DFT results

DFT (LDA) predicts that Na2CuClBr2 in P3m1 (remark: doubtful: it includes the strain energy of another functional's geometry) has a formation energy from the elements of -1.30 eV atom⁻¹.